Simulation summary

HfZr2Se6 (space group R-3), sheet, 1 layer by r²SCAN+D3(BJ) -> directionally averaged hole effective mass (harmonic mean) 0.199 m0
Sn1 Te2 Zn1 (space group R3m) by DFT (LDA) (remark: doubtful: the gap is so narrow that the bands may be inverted) -> directionally averaged hole effective mass (harmonic mean) 0.245 m0
Se2S (space group C2) by PBE+D3(BJ) (remark: doubtful) -> directionally averaged hole effective mass (harmonic mean) 0.316 m0
ordered Cd0.6Zn0.3Hg0.1Se0.2Te0.8 (space group C2) by DFT-PBE (remark: doubtful: it relaxed to a cell whose proportions differ from the given one's by over 8%) -> directionally averaged hole effective mass (harmonic mean) 0.111 m0, mixing energy relative to Cd3Hg2SeTe4 and Cd3Zn2SeTe4 in the I-4m2 structure 0.638 meV per atom
Cs2TeBr3Cl3 (space group Fmm2) by PBE+D3(BJ) -> directionally averaged hole effective mass (harmonic mean) 1.624 m0, mixing energy relative to Cs2TeCl6 and Cs2TeBr6 in the Fm-3m structure 3.766 meV per atom
Sn2GeSeTe2 (space group P3m1) by DFT (r2SCAN) -> directionally averaged hole effective mass (harmonic mean) 0.223 m0
ordered In0.25Ga0.75Se (space group Pm) by DFT (LDA) -> directionally averaged hole effective mass (harmonic mean) 0.115 m0
CrOCl (space group Pmmn), sheet, 3 layers by rVV10 -> directionally averaged hole effective mass (harmonic mean) 0.733 m0, max. atomic spin moment ms 2.400 μ_B
ordered Ba0.5Ca0.5ReH9 (space group P-3m1) by DFT-PBE -> directionally averaged hole effective mass (harmonic mean) 0.681 m0, G_Hill 7.98 GPa, E_VRH 22.26 GPa, highest zone-center phonon frequency of the computed cell 2082 cm-1
ordered Sn0.5Ge0.5Bi2Te4 (space group C2/m) by DFT (LDA) -> directionally averaged hole effective mass (harmonic mean) 0.082 m0
Bi1 K2 Nb1 O6 (space group Fm-3m) by DFT (r2SCAN) (remark: doubtful) -> directionally averaged hole effective mass (harmonic mean) 1.446 m0
Sn2Ge2S3Te (space group Pm) by rev-vdW-DF2 -> directionally averaged hole effective mass (harmonic mean) 0.355 m0
Cu4 O1 S1 (space group P-43m) by DFT (r2SCAN) -> directionally averaged hole effective mass (harmonic mean) 0.437 m0, G_Hill 2.51 GPa, E_VRH 7.45 GPa, C11 102.4 GPa, C12 92.34 GPa, C44 1.51 GPa
O8 Sc1 Ta2 Y1 (space group P2) by DFT (r2SCAN) (remark: doubtful) -> directionally averaged hole effective mass (harmonic mean) 2.734 m0
ordered Mg1.5Cd0.5H3F (space group Amm2) by PBE+D3(BJ) -> directionally averaged hole effective mass (harmonic mean) 0.913 m0
Hf2 O12 Pb4 Sn1 Ti1 (space group I4mm) by LAK -> directionally averaged hole effective mass (harmonic mean) 0.688 m0, mixing energy relative to Pb2HfTiO6 and Pb2HfSnO6 in the P4mm structure 1.480 meV per atom
Al1 In1 N7 Sc4 Y1 (space group Imm2) by DFT-PBE -> directionally averaged hole effective mass (harmonic mean) 0.429 m0
InSc2AlO6 (space group R3) by DFT (LDA) (remark: doubtful) -> directionally averaged hole effective mass (harmonic mean) 1.754 m0
ordered Hf0.5Zr0.5Si0.5Ge0.5O4 (space group I-4m2) by RPBE -> directionally averaged hole effective mass (harmonic mean) 2.916 m0
Ag2 Bi2 Cl4 S1 Te1 (space group Amm2) by DFT-PBEsol -> directionally averaged hole effective mass (harmonic mean) 0.965 m0
ordered Mg0.5Cd0.5Ga2O4 (space group F-43m) by PBE+D3(BJ) (remark: doubtful) -> directionally averaged hole effective mass (harmonic mean) 0.950 m0
Ag1 Li1 O6 Ta2 (space group R32) by DFT (r2SCAN) -> directionally averaged hole effective mass (harmonic mean) 1.959 m0
Ca1 Cd1 Mg1 O3 (space group C2/m) by DFT-PBEsol (remark: doubtful) -> directionally averaged hole effective mass (harmonic mean) 3.038 m0
magnesium metasilicate (space group C2/m) by DFT-PBEsol -> directionally averaged hole effective mass (harmonic mean) 2.485 m0, highest zone-center phonon frequency of the computed cell 1026 cm-1